Computed values

Ir$_2$NiCu$_2$Al$_5$ (Amm2, #38); r2SCAN; average DOS within approximately ±0.2 eV of the Fermi level 0.269 states/eV per atom
Pd$_6$Sn$_2$Si, (10$\bar{1}$0) slab, thickness ≈ 12 Å, indices referred to the ordered cell, Pt substituted for the outermost Pd; PBEsol; average DOS within approximately ±0.2 eV of the Fermi level 0.295 states/eV per atom